DFT results

formula	case	functional	remark	result
P at the (21-31) twin boundary in hcp Ru	most stable site, one solute atom per 0.93 nm²	DFT (r2SCAN)	-	solute-to-nearest-Ru distance for the P solute 2.19 Å; QTAIM charge of the P solute -0.13 e; site volume of the P solute from Voronoi tessellation 11.7 Å³
P substituting for Al at the metastable form of the coincidence interface of RuAl(110) with O-terminated α-quartz SiO2(0001)	most stable site, one solute atom per 1.26 nm², matched at 10:6 surface cells, rotated by 0°, SiO2 strained by 1.1% and -1%	DFT (r2SCAN)	an idealized interface, with no sites tried inside the SiO2; the partner has distorted; the clean interface may be only metastable; may not be fully relaxed; the host has moments that may be an artifact; the interface was relaxed in a higher electronic state	solute-to-nearest-Ru distance for the P solute 2.26 Å; solute-to-nearest-Al distance for the P solute 2.73 Å; QTAIM charge of the P solute -0.21 e; site volume of the P solute from Voronoi tessellation 11.6 Å³